Simulation summary

We ran SevenNet-l3i5 (machine-learned potential) on AuW3 [Pm-3n] (+1.6% uniaxial strain along [111]) and found that its mean atomic volume is 16.6 A^3/atom.